DFT results

With DD-r2SCAN, we obtain for Co on Hf's site in monoclinic HfO2 (P21/c) (net spin 5 μB at charge 0 and 4 μB at charge -1) (remark: the same atoms are lower as another defect; the host also self-traps holes; such values missed their lab check) a vertical optical ionization energy, hole to the valence band, initial charge state 0 of 2.72 eV.